Hf₂ZrC₃ in C2/m, No. 12 by DFT-PBE → density of electronic states g(E) within roughly 0.4 eV on either side of the Fermi level 0.151 states/eV per atom